Computed values

formula; case; theory; remark; result
NO on Si-terminated NiSi2(111) with 15.6 preadsorbed Si atoms per nm²; simulation cell of 1.15 nm² in the surface plane; rev-vdW-DF2; the surface itself rearranges; "nearest surface Si distance from adsorbate N 1.82 angstrom; nearest surface Si distance from adsorbate O 1.75 angstrom; N–O bond distance in the adsorbate 1.46 angstrom"
SiI3N(C(CH3)(NCH3))(CH3) on CoSi2(110) with mixed Co–Si termination; -; rev-vdW-DF2; "a lower, chelated state may have been missed; some starts fell apart, so it may be short-lived"; "nearest surface Si distance from adsorbate N 1.77 angstrom; nearest surface Si distance from adsorbate C 2.04 angstrom; nearest surface Co distance from adsorbate I 2.64 angstrom; maximum C–N bond distance in the adsorbate 1.53 angstrom; C–C bond length in the adsorbate 1.53 angstrom; N–Si bond distance in the adsorbate 1.71 angstrom"
SiH3N(CH3)2 adsorbate on the Si termination of Mo3Si(110) with an existing CO adlayer (3.0 CO nm⁻²); simulation cell of 1.35 nm² in the surface plane; rev-vdW-DF2; -; "nearest surface Si distance from adsorbate N 1.99 angstrom; nearest surface Mo distance from adsorbate Si 2.52 angstrom; shortest bond between an Si atom of the adsorbate and an Si atom of the surface 2.59 angstrom; nearest surface Mo distance from adsorbate H 1.82 angstrom; maximum C–N bond distance in the adsorbate 1.49 angstrom; N–Si bond distance in the adsorbate 1.89 angstrom"